Computed values

* Sr2NiPoO6 (space group C2/m): r2SCAN meta-GGA lattice constant a 9.792 Å, lattice constant b 5.654 Å, lattice constant c 5.718 Å
* Ni3Sn-type La3Al (space group P63/mmc), (0001) surface, 10.7 Å film: DFT-LDA density of states within about 0.2 eV of the Fermi level 1.194 states/eV per atom
* intermetallic V₂Ir₉Ni (space group P4/mmm, #123), Vac_Ni⁰ center, 48-atom cell, chemical potentials of the pure elements: HSE06 hybrid DFT (remark: doubtful: it includes the strain energy of another functional's geometry) formation energy 1.97 eV
* intermetallic MgIr₄Zn₂Ga (space group P4/mmm, #123), Pb_Ga center, substituted fraction x = 1/4: r2SCAN meta-GGA substitution energy 2.30 eV
* Ba₂AgO₃ (barium silver oxide) (space group Immm, #71), Na_Ag center, substituted fraction x = 1/5: MACE-MPA-0 (machine-learned potential) substitution energy -1.46 eV
* Y2Rh3Cu (space group R-3m): r2SCAN+SOC (remark: doubtful: it includes the strain energy of another functional's geometry) formation energy -0.67 eV per atom
* intermetallic MgLa₃Al₂ (space group P4/mmm, #123), Ga_Al center, substituted fraction x = 1/8: DFT-LDA density of states within about 0.4 eV of the Fermi level 0.826 states/eV per atom
* MgZnS2 (space group Pna21), neutral Zn-on-Mg antisite, 32-atom cell: r2SCAN meta-GGA computed widest gap near the Fermi level 3.314 eV, computed gap between filled and empty levels 3.314 eV